Calculations on an ordered monolayer of the sulfonic acid C12H26O3S (R-SO3H → RSO3* + H*, R = dodecyl, H* on a surface anion) on unmodified Cu2O (111) surface with r2SCAN+rVV10 on rev-vdW-DF2 geometries (remark: not checked against measurements; a non-stoichiometric surface may be more stable; a small difference, which magnifies errors; at one density or more, not every molecule is bonded to the surface; at one density or more, protons moved, so the layer isn't quite the equation's product; at one density or more, includes a rearrangement of the surface) yield a reaction energy ΔEr per molecule inserted into the monolayer (from 3.23 to 4.84 molecules/nm², negative if downhill) of -1.8 eV.
Calculations on an inhibitor layer of pyridine (bound by pyridine → pyridine*) on amorphous Ta2O5 with 4.7 OH/nm² (in-plane cell area 1.27 nm²) with optB88-vdW//r2SCAN+rVV10 (remark: r2SCAN+rVV10 missed its lab check on layers' densities and losses; one more molecule would fit; one patch of a glass that a learned potential made; the slab has a lower form) yield a reaction energy per additional molecule on increasing the coverage from 0.8 to 1.6 nm⁻² of -1.35 eV and a reaction energy per additional molecule on increasing the coverage from 1.6 to 2.4 nm⁻² of -0.92 eV.
Calculations on an ordered monolayer of the thiol C12H26S (R-SH → RS* + H*, R = dodecyl, H* on a surface anion) on bare rutile TiO2(110) with optB88-vdW on rev-vdW-DF2 geometries (remark: not checked against measurements; sensitive to the slab's thickness; a small difference, which magnifies errors; at one density or more, not every molecule is bonded to the surface; at one density or more, protons moved, so the layer isn't quite the equation's product) yield a reaction energy ΔEr per molecule inserted into the monolayer (from 3.49 to 5.23 molecules/nm², negative if downhill) of -1.6 eV.
Calculations on an ordered monolayer of the sulfonic acid C8H18O3S (R-SO3H → RSO3* + H*, R = octyl, H* on a surface anion) on bare monoclinic HfO2(001) with optB88-vdW on rev-vdW-DF2 geometries (remark: not checked against measurements; a small difference, which magnifies errors; at one density or more, includes a rearrangement of the surface) yield a reaction energy ΔEr per molecule inserted into the monolayer (from 2.53 to 3.79 molecules/nm², negative if downhill) of -3.8 eV.
With r2SCAN+rVV10, we obtain for an inhibitor layer of HCOOH (bound by HCOOH → CHO2* + ½ H2) on bare (111) face of copper (in-plane cell area 1.48 nm²) (remark: this method missed its lab check on layers' densities and losses) a reaction energy per additional molecule on increasing the coverage from 4.7 to 5.4 nm⁻² of -0.86 eV, a reaction energy per additional molecule on increasing the coverage from 5.4 to 6.1 nm⁻² of -0.83 eV, a reaction energy per additional molecule on increasing the coverage from 6.1 to 6.7 nm⁻² of -0.60 eV and a reaction energy per additional molecule on increasing the coverage from 6.7 to 7.4 nm⁻² of -0.13 eV.
With rev-vdW-DF2, we obtain for an ordered monolayer of the thiol C4H10S (R-SH → RS* + H*, R = butyl, H* on a surface anion) on adsorbate-free monoclinic WO3(001) surface (remark: not checked against measurements; a small difference, which magnifies errors; at one density or more, protons moved, so the layer isn't quite the equation's product) a reaction energy ΔEr per molecule inserted into the monolayer (from 1.84 to 3.69 molecules/nm², negative if downhill) of -1.3 eV.
Calculations on an ordered monolayer of the amine C4H11N (R-NH2 → RNH2*, R = butyl) on bare α-Al2O3(0001) with r2SCAN+rVV10 on rev-vdW-DF2 geometries (remark: not checked against measurements; a small difference, which magnifies errors) yield a reaction energy ΔEr per molecule inserted into the monolayer (from 2.56 to 3.41 molecules/nm², negative if downhill) of -1.5 eV and a reaction energy ΔEr per molecule inserted into the monolayer (from 3.41 to 5.11 molecules/nm², negative if downhill) of -1.2 eV.
With optB88-vdW//r2SCAN+rVV10, we obtain for an inhibitor layer of imidazole (bound by imidazole → C3H3N2* + H*, opening a bond of the surface) on amorphous Si3N4 with 4.3×10¹⁴ cm⁻² NH2 and 4.3×10¹⁴ cm⁻² NH (in-plane cell area 1.16 nm²) (remark: r2SCAN+rVV10 missed its lab check on layers' densities and losses; one patch of a glass that a learned potential made; sensitive to the site; the slab has a lower form; this layer may not form) a reaction energy per additional molecule on increasing the coverage from 0 to 0.9 nm⁻² of -1.32 eV.
With HSE06-D3(BJ)//r2SCAN+rVV10, we obtain for an inhibitor layer of pinacolborane (bound by HBpin + H* → BC6H12O2* + H2) on amorphous SiO2 with 4.1 OH/nm² (in-plane cell area 1.45 nm²) (remark: r2SCAN+rVV10 missed its lab check on layers' densities and losses; one patch of a glass that a learned potential made; sensitive to the site; the slab has a lower form; this layer may not form) a reaction energy per additional molecule on increasing the coverage from 0 to 0.7 nm⁻² of -1.77 eV, a reaction energy per additional molecule on increasing the coverage from 0.7 to 1.4 nm⁻² of -1.16 eV, a reaction energy per additional molecule on increasing the coverage from 1.4 to 2.1 nm⁻² of -1.29 eV, a reaction energy per additional molecule on increasing the coverage from 2.1 to 2.8 nm⁻² of -0.90 eV and a reaction energy per additional molecule on increasing the coverage from 2.8 to 3.4 nm⁻² of -0.06 eV.
With BEEF-vdW on rev-vdW-DF2 geometries, we obtain for an ordered monolayer of the sulfonic acid C10H5F17O3S (R-SO3H → RSO3* + ½ H2, R = 1H,1H,2H,2H-perfluorodecyl) on bare W(110) (remark: not checked against measurements; a small difference, which magnifies errors) a reaction energy ΔEr per molecule inserted into the monolayer (from 2.36 to 2.83 molecules/nm², negative if downhill) of -3.1 eV and a reaction energy ΔEr per molecule inserted into the monolayer (from 2.83 to 3.54 molecules/nm², negative if downhill) of -2.7 eV.
Calculations on an inhibitor layer of aniline (bound by aniline → C6H6N* + ½ H2) on TiN (100), bare (in-plane cell area 1.78 nm²) with optB88-vdW//r2SCAN+rVV10 (remark: r2SCAN+rVV10 missed its lab check on layers' densities and losses; its electronic state is in doubt) yield a reaction energy per additional molecule on increasing the coverage from 0 to 0.6 nm⁻² of -1.19 eV, a reaction energy per additional molecule on increasing the coverage from 0.6 to 1.1 nm⁻² of -1.25 eV, a reaction energy per additional molecule on increasing the coverage from 1.1 to 1.7 nm⁻² of -1.32 eV, a reaction energy per additional molecule on increasing the coverage from 1.7 to 2.2 nm⁻² of -1.33 eV, a reaction energy per additional molecule on increasing the coverage from 2.2 to 2.8 nm⁻² of -1.24 eV and a reaction energy per additional molecule on increasing the coverage from 2.8 to 3.4 nm⁻² of -1.33 eV.
Calculations on an ordered monolayer of the thiol C11H24OS (R-SH → RS* + ½ H2, R = 11-hydroxyundecyl) on Mo(110) (clean surface) with rev-vdW-DF2 (remark: not checked against measurements; a small difference, which magnifies errors) yield a reaction energy ΔEr per molecule inserted into the monolayer (from 3.58 to 4.09 molecules/nm², negative if downhill) of -2.6 eV and a reaction energy ΔEr per molecule inserted into the monolayer (from 4.09 to 4.77 molecules/nm², negative if downhill) of -3.3 eV.